At the HSE06 hybrid DFT level, a complex of an oxygen interstitial and an oxygen interstitial (O<sub>i</sub>–O<sub>i</sub>) in cubic Y<sub>2</sub>O<sub>3</sub> (charge -1, spin 1/2, about C1 symmetry, nucleus: Y with 7 O at 2.22 to 2.47 Å, 2.31 Å from the atom with the most spin) (remark: this charge is never the stable one; the isotropic part lacks core polarization) shows an isotropic HFCC of ⁸⁹Y of -7.56 MHz and an axial component b of the ⁸⁹Y hyperfine tensor (where A∥ = a + 2b) of -2.42 MHz.